crystal & symmetry & system & functional & remark & result \\
\hline
a-HfO$_2$ with F coverage of 6.7 nm⁻² & - & C atom (bonded to 3 H and N; one of 2 alike) of intact adsorbed HNMe2, coverage = 0.84/nm2 & HSE06 ΔSCF on r2SCAN+rVV10 geometries & not checked against measurements; one small patch, and a learned potential made the glass; the surface is metastable, as it has a lower form; a bond of the surface opens & C 1s core-level shift (CLS) vs. C bonded to 3 H and N in gas-phase HNMe2 0.15 eV \\
ordered Hf$_{0.5}$Zr$_{0.5}$O$_2$ & P2$_1$ & K incorporated on the Hf sublattice, ordered alloy & DD-RSH-CAM & this charge state isn't settled & nearest-neighbour K–O distance, charge state +3 2.39 Å; K displacement from the ideal lattice site, charge state +3 0.60 Å \\
W–O bond-breaking reaction of the WO$_3$ model cluster WO$_2$(OH)-OWO$_2$OH with HO$_2$⁻ (O–O bond retained) in water & - & 3 extra explicit H2O, [etchant] = 1 M, incoming ligand coordinates to the metal first & ωB97M-V/C-PCM//B3LYP-D4 & this method missed its lab check; includes the metal's uptake of water; the metal may hold too few waters; forms with a further bridge, which can be much lower, were left out & complexation free energy at 25 °C (reactant complex minus separated reactants) -157.3 kJ/mol; G(TS1) − G(separated reactants) for W–O formation at 25 °C -150.9 kJ/mol; ΔG of the intermediate vs. separated reactants (bond intact, new ligand other than H2O on the metal, 25 °C) -142.7 kJ/mol; Gibbs free energy of TS2 (W–O bond cleavage) relative to the separated reactants at 25 °C -108.6 kJ/mol; Gibbs free energy of the product complex relative to the separated reactants at 25 °C -125.9 kJ/mol \\
amorphous oxide of Ga and Zn in the atomic ratio 5:1 & - & O atom (neighbours Ga at 1.88 Å (which has 4 O), Ga at 1.90 Å (5 O), Ga at 1.91 Å (4 O); 2.16 Å from the defect) at an O vacancy (charge +2; the missing O was bonded to 2 Ga and 1 Zn; nearest metals Ga at 2.1 Å, Ga at 2.5 Å, Zn at 2.6 Å, Ga at 2.9 Å and Ga at 3.3 Å), broadened by 1 eV, energy scale aligned to the experimental peak of ZnO & LAK with a full core hole on r2SCAN geometries & such values missed their lab check; a learned potential made the glass; includes a lasting rearrangement of the glass & X-ray absorption onset E$_{onset}$ at the O K edge (0.25 Mb criterion) 533.09 eV; E$_{centroid}$ (O K-edge XAS, 528–548 eV) 538.36 eV; X-ray absorption peak energy E$_p$ (O K edge, 1st of 2 peaks) 534.9 eV; energy of the 2nd of 2 peaks in the O K-edge XANES 537.7 eV \\
O adlayer on the mixed Al/Ru-terminated RuAl(110) surface & - & cell cross-section 1.01 nm^2 & RPBE//rev-vdW-DF2 & not checked against measurements & integral formation energy per adsorbate at 1.0 nm⁻², referred to gaseous O$_2$ -2.64 eV; integral formation energy per adsorbate at 3.9 nm⁻², referred to gaseous O$_2$ -2.65 eV; integral formation energy per adsorbate at 5.9 nm⁻², referred to gaseous O$_2$ -2.67 eV; integral formation energy per adsorbate at 7.9 nm⁻², referred to gaseous O$_2$ -2.66 eV \\
reaction (CH3)2NNH2* → N(CH3)2* + NH2* on Ir(111) precovered with 1.9 (MeCp) per nm² & - & cell cross-section 1.61 nm^2 & optB88-vdW//rev-vdW-DF2 & the same calculation in rev-vdW-DF2 missed its lab check on clean surfaces' barriers & E$_a$ from the adsorbed reactant 0.29 eV \\
the gas-phase ligand exchange Ru(C2H5)Cp(CO)2 + GeH4 → RuHCp(CO)2 + GeH3CH2CH3 & - & - & ωB97X-D3(BJ) & - & length of the newly formed Ru–H bond in the first product 1.58 Å; Ru-H Mayer BO (bond formed, product 1) 0.82; q$_{Hirshfeld}$(Ru) in product 1 0.26 e; r(Ge–C) for the bond formed in the second product 1.95 Å; second-product Mayer bond order for the newly created Ge–C bond 1.02; Hirshfeld charge on Ge in the second product 0.27 e \\
Ni (nickel) & Fm-3m & substitutional Sb impurity & PBEsol & the same calculation in RPBE missed its lab check & defect relaxation volume 8.2 Å3; strain derivative of the formation energy under tensile biaxial strain in the (111) plane -165 meV/%; dE_f/dε (uniaxial stress ∥ [100], tensile ε > 0) -32 meV/% \\
WC & P-6m2 & randomly placed Ti atoms on W sites, 11.8 per 100 lattice sites, or 24% of the W sites & PBEsol & - & typical Ti–Ti NN distance 2.84 Å; typical distance d(Ti–W) to the closest W atom 2.80 Å; typical distance d(Ti–C) to the closest C atom 2.18 Å; typical W–W NN distance 2.81 Å; typical distance d(W–C) to the closest C atom 2.16 Å; typical C–C NN distance 2.78 Å \\
amorphous indium gallium zinc oxide with an atomic ratio of In:Ga:Zn = 2:3:1 & - & O atom (bonded to 3 Ga; 2.80 Å from the defect) at an O vacancy holding two H (charge 0; as two H on metals; the missing O was bonded to 1 In and 2 Ga; nearest metals Ga at 1.8 Å, In at 2.2 Å, Ga at 2.4 Å, Ga at 3.4 Å and Ga at 3.8 Å) & r2SCAN & not checked against measurements; a learned potential made the glass; with the core hole its sign may differ & initial-state O 1s binding energy relative to the average for oxygen in the defect-free film -0.07 eV; defect-induced initial-state shift in the O 1s binding energy of the same atom -0.06 eV \\
NH/TiN(111) (1 ML, bulk-continuation N sites) & - & Hf atom (bonded to 4 Br, and to 3 N of the surface) of intact adsorbed HfBr4, coverage = 1.08/nm2 & PBEsol ΔSCF on r2SCAN+rVV10 geometries & not checked against measurements; an idealized termination; less sure for a transition metal in a compound & work-function-corrected Hf 4f7/2 binding energy shift vs. Hf with 4 bonded Br neighbours in HfBr$_4$ vapour (Φ of the adsorbate-free surface added) -4.68 eV \\
structurally distorted (100)-oriented cubic TaN with a bare surface & - & C atom (in C12H30N4W; bonded to 3 H and C; one of 6 alike) of reacted W(NtBu)2(NMe2)2 (split into C10H24N3W (on N and Ta) and C2H6N (on Ta)), coverage = 0.65/nm2 & r2SCAN on r2SCAN+rVV10 geometries & the thin slab distorts; the surface is metastable, as it has a lower form; other products may be lower; the hole is probably overscreened in this small cell & final-state partial charge on C from Bader analysis, including the charge of the core hole -1.13 e; Bader electron gain ΔN of the adsorbate in response to core ionization (overestimates the transferred charge) 0.51 \\
α-cristobalite SiO$_2$ (101) with a trimethylsiloxy grafting density of 2.4 nm⁻² and a surface OH density of 2.4 nm⁻² & - & Si atom (bonded to 2 H, and to O of the surface) of intact adsorbed SiH2, coverage = 0.61/nm2 & r2SCAN on r2SCAN+rVV10 geometries & one of several forms of this termination; at best metastable, as a reacted form is lower & net Bader charge of the silicon atom in the ground state 1.43 e; final-state partial charge on Si from Bader analysis, including the charge of the core hole 1.23 e; Bader electron gain ΔN of the adsorbate in response to core ionization (overestimates the transferred charge) 0.34 \\
monoclinic (P21/c) Hf0.5Zr0.5O2 with Ba on 6.25% of the cation sites and W on 6.25% of the cation sites & - & stress-free, one quasi-random Hf14Zr14Ba2W2O64 cell & r2SCAN & not checked against measurements & shortest axis of the pseudocubic unit cell 5.164 Å; intermediate-length cell edge in the pseudocubic setting 5.218 Å; longest pseudocubic lattice parameter 5.453 Å \\
amorphous oxide of Ga and Zn in the atomic ratio 1:1 & - & Zn atom (bonded to 4 O at 1.89 to 2.05 Å) (the lower in coupling of 2 such), defect-free, melt-quenched sample 3 & r2SCAN with semicore states & such values missed their lab check; a learned potential made the glass & ⁶⁷Zn NQCC (C_Q) -23.2 MHz \\
adsorbed F atom on the Si-terminated TaSi$_2$(10-12) surface precovered with 2.6 SiCl/nm² & - & cell cross-section 1.53 nm^2 & optB88-vdW//rev-vdW-DF2 & the same calculation in rev-vdW-DF2 missed its lab check on clean surfaces & E$_{ads}$ (negative if bound) -5.13 eV; change in E$_{ads}$ with respect to the pristine surface (positive = less strongly bound) -0.04 eV \\
Rh(acac)(cod) adsorbed on Rh(211) precovered with 5.6 CH3 per nm² & - & 1.78 nm² cell, acac: acetylacetonate, cod: 1,5-cyclooctadiene & optB88-vdW//rev-vdW-DF2 & the same calculation in rev-vdW-DF2 missed its lab check on clean surfaces & E$_{ads}$ (negative if bound) -1.11 eV; change in E$_{ads}$ with respect to the pristine surface (positive = less strongly bound) 2.34 eV \\
the reaction NiCp(NO)(g) + 2 SiH4(g) → NiSi2(s) + 1/2 CpH(g) + 5/4 C2H4(g) + NH3(g) + H2O(g) & - & - & r2SCAN+rVV10//rev-vdW-DF2 & this method missed its lab check, putting depositions too far uphill & reaction energy from total electronic energies -5.17 eV; free energy change of the reaction at 200 °C, 1 bar of each gas -5.18 eV; free energy change of the reaction at 300 °C, 1 bar of each gas -5.30 eV; free energy change of the reaction at 400 °C, 1 bar of each gas -5.41 eV \\
MoF$_6$(ads) → MoF$_5$(ads) + F(ads) on Mo(110) at a F precoverage of 10.7 nm⁻² & - & cell cross-section 1.12 nm^2 & RPBE//rev-vdW-DF2 & this method puts whole depositions too far uphill; the layer rearranges into a higher form than its reference, and a lower one may exist; an adsorbed state may be short-lived; it may split as it lands; the layer has a lower arrangement that the search missed & energy of reaction with all species adsorbed separately -0.47 eV \\
rutile titanium dioxide & - & F-Mg pair ($\mathrm{F_{O}}$–$\mathrm{Mg_{Ti}}$), charge 0, spin 1/2, about C1 symmetry, nucleus: O with 1 Mg at 2.06 Å and 2 Ti at 2.06 to 2.11 Å, with the most spin & PBEsol on HSE06 geometries & this charge is never the stable one & ¹⁷O isotropic hyperfine coupling constant -20.8 MHz; anisotropic ¹⁷O hyperfine coupling constant b (A∥ = a + 2b) -81.7 MHz; ¹⁷O quadrupolar coupling constant C$_Q$ -8.05 MHz; net spin within the atom's Voronoi cell 0.567 electrons \\
gas-phase reaction Fe(iPr-amd)2 + NH3 → Fe(NH2)(iPr-amd) + HiPr-amd & - & iPr-amd: N,N'-diisopropylacetamidinato & transition-state theory on PBE0-D3(BJ) & not checked against measurements; the saddle lies below the separated products; the reactants first form a complex; the barrier from the reactants' complex may be much higher & decadic logarithm of the rate per molecule (s⁻¹) at T = 200 °C with 100 Pa of the co-reactant 1.4 \\
beta-silicon nitride & - & vacancy-H pair ($\mathrm{v_{N}}$–$\mathrm{H_{i}}$), N site type: 3 × Si at mean 1.74 Å, spin polarization 0 μB at q = -2 and 1 μB at q = -3 & HISS & such barriers missed their lab check, and real ones can be far lower & classical e⁻ capture barrier (CCD curve crossing, q$_{initial}$ = -2) 0.15 eV; Marcus barrier height for electron trapping at the defect with charge -2 0.15 eV \\
aqueous Ge-Si scission with the HF/H$_3$O⁺ pair as the etchant (GeH(SiH$_3$)(OH)-SiH$_3$ cluster for SiGe) & - & with 3 extra waters treated explicitly, 1 mol L⁻¹ preassembled etchant, direct pathway involving no adduct & ωB97M-V/SMD//B3LYP-D4 & this method missed its lab check; the change with temperature is unreliable; ωB97M-V's barriers for Ge and SiGe are far above those from measured etch rates & effective activation Gibbs energy at 80 °C (maximum rise above the lowest preceding minimum, reactants included) 162.6 kJ/mol; log10(k$_{Eyring}$/s⁻¹) per bond at 80 °C with 1 mol/L pre-associated etchant -11.2 \\
W & Im-3m & randomly placed Ti atoms on W sites, 6.0 per 100 lattice sites, atoms at rest, averaged over directions & LDA + Kubo-Greenwood on PBEsol geometries & the extrapolation to zero broadening is over 20% unsure; spin-orbit coupling, which is left out, would probably raise it & residual electrical resistivity 6.0 uOhm cm; specific residual resistivity of the defects ρ$_0$/c 1.0 μΩ cm per % of sites \\
Eu-doped monoclinic ZrO$_2$ (P21/c) with Eu on 6.25% of cation sites and charge-compensating vacancies on 1.56% of O sites & - & fully relaxed Zr$_{30}$Eu$_2$O$_{63}$ supercell, one special quasi-random structure & PBEsol & not checked against measurements & one third of the trace of the optical dielectric tensor 5.21 \\
wurtzite GaN with Be on 12.5% of the cation sites and Si on 12.5% of the cation sites & - & stress-free, one quasi-random Ga36Be6Si6N48 cell, uniform polarization reversal through the layered hexagonal structure & HSE06 on r2SCAN+rVV10 geometries & not checked against measurements & polarization switching barrier 465.8 meV per formula unit \\
amorphous InGaZnO$_4$ (a-InGaZnO$_4$) & - & O atom (neighbours Ga at 1.87 Å (which has 5 O), In at 1.99 Å (5 O), In at 2.17 Å (6 O); 2.56 Å from the defect) at an O vacancy (charge +2; the missing O was bonded to 2 In and 2 Ga; nearest metals In at 2.2 Å, Ga at 2.3 Å, Ga at 2.4 Å, In at 2.7 Å and Ga at 3.3 Å) & HSE06 ΔSCF on r2SCAN geometries & not checked against measurements; a learned potential made the glass; without the cell's charged background, about 0.2 eV higher per unit of positive charge & E$_B$(O 1s) − ⟨E$_B$(O 1s, defect-free film)⟩ -0.24 eV \\
ordered Mg$_{0.5}$Zn$_{0.5}$Se & P-4m2 & Er incorporated on the Zn sublattice, ordered alloy & r2SCAN+rVV10 & - & Bader charge of the Er atom in charge state +1 1.87 e \\
aqueous conversion of [Bi(C6H5O2)(H2O)6]²⁺ (distorted pentagonal bipyramidal, singlet, ligand bound by 1 phenolic O, protonated at phenolic O) to [Bi(C6H5O2)(H2O)4]²⁺ (pentagonal pyramidal, singlet, ligand bound by 1 phenolic O and 1 phenolic OH, protonated at coordinated phenolic O) & - & balanced by liquid water; ligand, in any protonation state: catecholate & ωB97M-V/SMD//B3LYP-D4 with no outer waters & not checked against measurements & standard Gibbs free energy change at 25 °C -14.1 kJ/mol \\
Si(110) surface with each topmost Si atom bonded to one H atom & - & etch step (*Si)(*SiH)SiI2 + HI(g) → (*Si)SiI3 + *SiH2 (HI breaking the Si-Si chain bond; once the site has reacted with 1 HI), supercell cross-section 1.25 nm² & RPBE//r2SCAN+rVV10 & not checked against measurements; other bonds change too & energy of reaction (infinitely separated reactants to product) -2.03 eV \\
polar orthorhombic (Pca21) Hf$_{0.75}$Zr$_{0.25}$O$_2$ with Y on 12.5% of the cation sites and compensating vacancies on 3.12% of the O sites & - & stress-free, one Hf$_{21}$Zr$_7$Y$_4$O$_{62}$ SQS, monodomain, 1 = long axis, 3 = polarization direction with fluorite as the nonpolar reference & r2SCAN & not checked against measurements & e33 piezoelectric coefficient -0.62 C m⁻²; e31 piezoelectric coefficient -0.45 C m⁻²; e32 piezoelectric coefficient -1.04 C m⁻²; e15 piezoelectric coefficient 0.12 C m⁻²; e24 piezoelectric coefficient 0.66 C m⁻² \\
the reactant complex of the gas-phase protolysis Ta(CH3)3Cl2 + N2H4 → Ta(NH2NH)(CH3)2Cl2 + CH4 & - & singlet & ωB97M-V//ωB97X-D3(BJ) & not checked against measurements & ΔH(298 K) relative to separated reactants -65.3 kJ/mol \\